DFT results

* single Sb atom on freestanding 1T-HfS<sub>2</sub> monolayer with two S vacancies at nearest sites on opposite faces, at the saddle point for penetration through the sheet: r2SCAN+rVV10 (remark: the spin state depends on the k-mesh) μ_Sb (Hirshfeld) 0.00 μB, net spin moment 1 μB
* single Sb adatom on suspended graphene with a 555-777 divacancy (3 pentagons, 3 heptagons), where the atom settles on the sheet: r2SCAN+rVV10 (remark: the spin state depends on the k-mesh) μ_Sb (Hirshfeld) 1.68 μB, net spin moment 1.99 μB